Simulation summary

crystal & space group & case & theory & result & observed \\
\hline
VFe2 & I4/mmm & - & DFT-r2SCAN & transport spin polarisation P_t 15 %; minimum plasma frequency over all directions 4.17 eV; intraband plasma frequency maximised over crystal directions 4.78 eV; ρ × λ 12.7 10⁻¹⁶ Ω m²; ρλ along the best axis 12.0 10⁻¹⁶ Ω m²; ρλ along the worst axis 14.4 10⁻¹⁶ Ω m² & - \\
CsYCdSe3 & Cmcm & - & DFT-r2SCAN & density 4.93 g/cc; energy relative to competing phases -8 meV/atom; atomization energy per atom 3.86 eV per atom & density 5.114 g/cm³ (orthorhombic, 153 K, calculated from X-ray cell) \\
YCBr & C2/m & - & r2SCAN+rVV10 & optical transmission window width above the lowest-energy plasmon 0.06 eV; width of the spectral range with hyperbolic behavior 2.07 eV; CIE 1976 a,b chroma 16; CIE L* 62; CIELAB a* 4; CIELAB b* 15 & - \\
Ba2AcN2Cl & Cm & - & r2SCAN, of the electrons alone, at long wavelengths & birefringence δ 0.222; refraction index 2.383 & - \\
LiBF4 & I41/amd & - & r2SCAN+rVV10 & density 2.80 g/cc; atomization energy per atom 5.08 eV per atom & LiBF4 (P3121): density 1.967 g/cm³ \\
SrGe2P2 & P42mc & - & DFT-r2SCAN & density 4.15 g/cc; energy relative to competing phases 21 meV/atom; atomization energy per atom 3.84 eV per atom & - \\
YCoBN & P4/nmm & - & DFT-PBEsol & λ_ep⟨(ħω)²⟩ 227 meV²; Allen–Dynes logarithmic average frequency 34.3 meV & - \\
NaBaTl7 & P-6m2 & wavelength: 633, thickness: 10 & DFT-r2SCAN & minimum plasma frequency over polarization directions 3.07 eV; second-largest principal plasma energy ħω_p as a fraction of the largest 0.98; reflectance at 633 nm 73 %; localized surface plasmon resonance quality factor −ε_1/ε_2 at 633 nm 0.77; CIE L* 89; CIELAB a* -1 & - \\
Tl3Ag2BiTe4 & C2/m & - & r2SCAN, of the electrons alone, at long wavelengths & birefringence δ 0.513; refraction index 4.080 & - \\
ThAsPo2 & Cmcm & - & r2SCAN+rVV10 & density 9.72 g/cc; energy relative to competing phases 52 meV/atom; atomization energy per atom 4.43 eV per atom; Fermi-level density of states 0.22 per eV per atom & - \\
Li2RhPb & F-43m & - & DFT-r2SCAN & formation enthalpy -0.3 eV per atom & - \\
ordered Sn0.5Ge0.5I2 & P2/m & - & r2SCAN, averaged at 300 K & ⟨m_h*⟩ 1.12 mₑ & - \\
CaLuPd & P-62m & - & DFT-PBE & density 6.91 g/cc; energy relative to competing phases 69 meV/atom; atomization energy per atom 3.81 eV per atom; Fermi-level density of states 1.07 per eV per atom & - \\
KGaF3 & P-31m & - & DFT-r2SCAN & formation enthalpy -2.8 eV per atom & - \\
Lu4RuTe2 & I4/mcm & - & r2SCAN+rVV10 & density 9.23 g/cc; atomization energy per atom 5.26 eV per atom; Fermi-level density of states 0.384 per eV per atom & - \\
lenaite (AgFeS2) & - & - & DFT-HSE06 & calculated smallest direct gap 2.12 eV & - \\
Li3PH2 & Pmc21 & - & G0W0 from r2SCAN (without spin-orbit coupling, for such light atoms) & smallest direct bandgap in single-shot GW (G₀W₀) with spin–orbit effects 3.67 eV; calculated minimum direct gap minus fundamental gap from G0W0 with spin-orbit coupling 0.10 eV & - \\
rock-salt NbC & Fm-3m & - & DFT-PBEsol & density 7.91 g/cc; Fermi-level density of states 0.36 per eV per atom & density 7.8 g/cm³ (fcc, pyrolytic deposit) \\
BaPdSi3 & I4mm & - & DFT-r2SCAN & solar absorptance α_s (flat surface) 43 %; localized surface plasmon resonance quality factor −ε_1/ε_2 at 633 nm 0.00; reflectance at 633 nm 45 %; light transmittance τ_v of a layer of thickness 10 nm under daylight illumination 32 %; 633 nm reflectivity contrast between light polarizations 14 points; imaginary part of the interband dielectric function averaged over 800–2500 nm 32.1 & - \\
AgIr2S4 & Fd-3m & - & DFT-r2SCAN & spin polarization of the current (negative for minority spin) 0.0 % & - \\
HoBO3 & C2/c & temperature: 300 & Boltzmann equation in r2SCAN & mean κ_lat at T = 300 K obtained by solving the phonon Boltzmann equation with r2SCAN force constants 6.14 W/m·K; smallest principal value of the lattice thermal conductivity tensor at 300 K calculated with the r²SCAN functional 5.41 W/m·K; lattice thermal conductivity anisotropy κ_max/κ_min at 300 K (r2SCAN) 1.3; mean relative phonon linewidth at 300 K (r2SCAN) 2.1 %; off-diagonal share of the lattice thermal conductivity at 300 K from r2SCAN Boltzmann transport 7 % & - \\
Ba2SnP2F2 & P-4m2 & - & BEEF-vdW & total magnetic moment per atom 0.0 μB per atom & - \\
CsRbPd2Te4 & C2221 & - & DFT-HSE06 & calculated electronic band gap 1.2 eV & - \\
YTh & P4/mmm & - & isotropic Eliashberg theory in PBEsol & isotropic Eliashberg T_c 2.7 K & - \\